First-principles data

## second intermediate (Int2) for HF₂⁻ attack on Ge(OH)₃-OGe(OH)₃ (a cluster representing GeO₂) leading to Ge–O bond rupture in water, 4 further explicit waters, etchant at 1 mol/L, associative path; at this point: adduct
ωB97M-V/SMD//B3LYP-D4 results
Ge(central)–O(leaving) Wiberg index: 0.41
intrinsic atomic orbital (IAO) charge on the Ge center: 1.77 e
IAO charge on the leaving O: -0.82 e
bond order (Wiberg) of the new Ge–F linkage: 0.50

## second intermediate in the aqueous cleavage of the Ge-O bond of Ge(OH)3-OSiH3 (a cluster model of SiGe's oxide) by OH⁻, 6 further explicit waters, etchant at 1 mol/L, associative path; at this point: adduct
ωB97M-V/SMD//B3LYP-D4 results
Ge(central)–O(leaving) Wiberg index: 0.52
intrinsic atomic orbital (IAO) charge on the Ge center: 1.71 e
IAO charge on the leaving O: -1.00 e

## the third intermediate in the aqueous cleavage of the Ge-O bond of Ge(OH)F2-OSiH3 (a cluster model of SiGe's oxide) by H3PO4, 3 further explicit waters, etchant at 1 mol/L, associative path; at this point: adduct
ωB97M-V/SMD//B3LYP-D4 results
Ge(central)–O(leaving) Wiberg index: 0.42
intrinsic atomic orbital (IAO) charge on the Ge center: 1.79 e
IAO charge on the leaving O: -0.84 e

## Ge(OH)₃-OGe(OH)₃ (GeO₂ cluster model) + F⁻ at TS1 of aqueous Ge-O bond cleavage, 6 further explicit waters, etchant at 1 mol/L, associative path; at this point: Ge-F forms
ωB97M-V/SMD//B3LYP-D4 results
Ge(central)–O(leaving) Wiberg index: 0.69
intrinsic atomic orbital (IAO) charge on the Ge center: 1.74 e
IAO charge on the leaving O: -0.92 e
WBI of the forming Ge–F bond: 0.16

## second transition state in the aqueous cleavage of the Ge-O bond of GeH(GeH3)2-OH (a cluster model of germanium) by F⁻, 3 further explicit waters, etchant at 1 mol/L, associative path; at this point: Ge-O breaks and 2 H transfers
ωB97M-V/SMD//B3LYP-D4 results
Ge(central)–O(leaving) Wiberg index: 0.15
intrinsic atomic orbital (IAO) charge on the Ge center: 0.61 e
IAO charge on the leaving O: -0.76 e

## first transition state in the aqueous cleavage of the Ge-O bond of Ge(OH)3-OSiH3 (a cluster model of SiGe's oxide) by F⁻, 6 further explicit waters, etchant at 1 mol/L, associative path; at this point: Ge-F forms
ωB97M-V/SMD//B3LYP-D4 results
Ge(central)–O(leaving) Wiberg index: 0.64
intrinsic atomic orbital (IAO) charge on the Ge center: 1.74 e
IAO charge on the leaving O: -0.98 e
WBI of the forming Ge–F bond: 0.15